PET-OMat-S (machine-learned potential) predicts that BaPtTe (P-6m2, no. 187) has a shear modulus (Hill average) of 25.48 GPa, a Young's modulus (Hill average) of 66.09 GPa, an elastic constant C11 of 112.4 GPa, an elastic constant C12 of 61.13 GPa, an elastic constant C13 of 24.87 GPa and an elastic constant C33 of 70.39 GPa. DFT-PBEsol predicts that Y2PtZn (Amm2, no. 38) has a density of states within about 0.2 eV of the Fermi level of 0.794 states/eV per atom, a mean Fermi velocity of 3.164 10⁵ m/s, a shear modulus (Hill average) of 24.76 GPa, a Young's modulus (Hill average) of 67.80 GPa, a Drude plasma energy (mean over directions) of 3.576 eV and a resistivity times mean free path, ρλ (mean over directions) of 15.82 10⁻¹⁶ Ω m². DFT-r2SCAN predicts that zinc-blende SiGe (+2.4% [001]/[110] shear strain) has a lowest optical phonon at the zone centre (negative if imaginary) of 410.6 cm⁻¹, a mean lattice thermal conductivity at 300 K of 124.5 W/(m K) and a mean lattice thermal conductivity at 300 K with a single isotope of each element of 187.4 W/(m K). DFT-r2SCAN predicts that MAX-phase Ta2GaC has a phonon-limited resistivity at 300 K of 19.5 μΩ cm. DFT-HSE06 predicts that Al6WO12 (R-3) (at 2 GPa) has a calculated band gap of 4.23 eV. BLYP gives Be2RuH6 (Fm-3m, no. 225) a lowest optical phonon at the zone centre (negative if imaginary) of -794.3 cm⁻¹, a mean electronic relative permittivity of 7.117, a long-wavelength refractive index (mean over directions) of 2.668 and a birefringence (extraordinary less ordinary index) of 0.000. DFT-r2SCAN predicts that Fe2CuAl3 (P4/mmm, no. 123) (-1.5% [110] uniaxial strain) has a density of states within about 0.2 eV of the Fermi level of 0.648 states/eV per atom, a spin polarisation near the Fermi level of -20.24 %, a largest spin moment on one atom of 0.096 μB, an energy relative to the unstrained cell of 2.693 meV/atom and a uniaxial stress, positive in tension of -4.694 GPa. DFT-PBEsol gives LaYInAl (F-43m) a lowest optical phonon at the zone centre (negative if imaginary) of 126.9 cm⁻¹.